## Te2SO7 (space group No. 31), hole self-trapping
r²SCAN+rVV10 results
remark: The perfect crystal gains by a distortion that a defect or a carrier set off in another calculation, so it is probably unstable at 0 K, and these numbers are for the undistorted form
energy gain of the trapped state over the delocalized state: 0.44 eV
level energy relative to the VBM (E − E_VBM): 1.60 eV
strain energy of the distorted lattice: 1.16 eV

## distorted perovskite CaHfS3, electron self-trapping
r2SCAN meta-GGA results
remark: no self-trapped carrier was found
energy gain of the trapped state over the delocalized state: 0.00 eV

## PtS (space group P42/mmc), self-trapped electron
r2SCAN meta-GGA results
remark: no self-trapped carrier was found
energy gain of the trapped state over the delocalized state: 0.00 eV

## WMoSe2S2 (space group No. 187), hole self-trapping
r²SCAN+rVV10 results
remark: no self-trapped carrier was found
energy gain of the trapped state over the delocalized state: 0.00 eV

## Cu6TaNbSe8 (space group No. 216), electron self-trapping
r2SCAN meta-GGA results
remark: no self-trapped carrier was found
energy gain of the trapped state over the delocalized state: 0.00 eV

## C19H13BrO3S (space group No. 2), electron self-trapping
r²SCAN+rVV10 results
energy gain of the trapped state over the delocalized state: 0.21 eV
Ec − Et: 0.53 eV
strain energy of the distorted lattice: 0.32 eV
hopping barrier: 0.12 eV

## KCa4(BO3)3 (space group No. 40), hole self-trapping
r2SCAN meta-GGA results
energy gain of the trapped state over the delocalized state: 1.16 eV
level energy relative to the VBM (E − E_VBM): 2.51 eV
strain energy of the distorted lattice: 1.35 eV
hopping barrier: 0.56 eV

## AuAlTe2 (space group No. 72), hole self-trapping
r²SCAN+rVV10 results
remark: no self-trapped carrier was found
energy gain of the trapped state over the delocalized state: 0.00 eV